Simulation summary

Ir3Cd on amorphous ZrO2 was studied in r²SCAN (remark: a learned potential made the glass), where its separated-electrode WF equals 4.150 eV and its work of adhesion Wad for rigid separation equals 1.139 J m⁻².
Within r²SCAN, crystalline W3Zr on amorphous HfO2 with 4.5 O/nm² between them (remark: a learned potential made the glass) is found to have a separated-electrode WF of 4.467 eV and a work of adhesion Wad for rigid separation of 3.727 J m⁻².
Within r²SCAN, the TiZr–a-Al2O3 interface (remark: a learned potential made the glass) is found to have a separated-electrode WF of 3.448 eV and a work of adhesion Wad for rigid separation of 3.823 J m⁻².
Within r²SCAN, the crystalline Pt3Cu–a-Al2O3 interface, interfacial oxygen 2 nm⁻² (remark: a learned potential made the glass) is found to have a separated-electrode WF of 6.099 eV and a work of adhesion Wad for rigid separation of 1.683 J m⁻².
Within r²SCAN, the Zr3W–a-ZrO2 interface (remark: a learned potential made the glass) is found to have a separated-electrode WF of 3.470 eV and a work of adhesion Wad for rigid separation of 3.906 J m⁻².
Within r²SCAN, largely disordered AgZr on amorphous Al2O3 with 2 O/nm² between them (remark: a learned potential made the glass) is found to have a separated-electrode WF of 3.805 eV and a work of adhesion Wad for rigid separation of 3.170 J m⁻².
Within r²SCAN, the Cd3Lu–a-HfO2 interface (remark: a learned potential made the glass) is found to have a separated-electrode WF of 3.355 eV and a work of adhesion Wad for rigid separation of 2.216 J m⁻².
crystalline MoN on amorphous HfO2 was studied in r²SCAN (remark: a learned potential made the glass), where its separated-electrode WF equals 3.716 eV and its work of adhesion Wad for rigid separation equals 2.078 J m⁻².
the ScW–a-Al2O3 interface was studied in r²SCAN (remark: a learned potential made the glass), where its separated-electrode WF equals 3.080 eV and its work of adhesion Wad for rigid separation equals 3.892 J m⁻².
the Cr3Ta–a-ZrO2 interface was studied in r²SCAN (remark: a learned potential made the glass), where its separated-electrode WF equals 4.037 eV and its work of adhesion Wad for rigid separation equals 3.433 J m⁻².
Within r²SCAN, the crystalline Zr3HfC4–a-HfO2 interface, interfacial oxygen 4.5 nm⁻² (remark: a learned potential made the glass) is found to have a separated-electrode WF of 4.588 eV.
Within r²SCAN, crystalline TaW on amorphous HfO2 with 7 O/nm² between them (remark: a learned potential made the glass) is found to have a separated-electrode WF of 5.338 eV and a work of adhesion Wad for rigid separation of 2.383 J m⁻².